Calculated properties

Task: estimate the LAK on r2SCAN geometries result for an O atom (bonded to 2 In and 1 Zn at 1.94 to 2.08 Å) in amorphous InGaZnO4 of low density (4.75 g/cm³) (defect-free, quenched sample 8) (remark: such values missed their lab check; a learned potential made the glass).
Answer: ¹⁷O NMR quadrupolar coupling parameter C_Q 4.57 MHz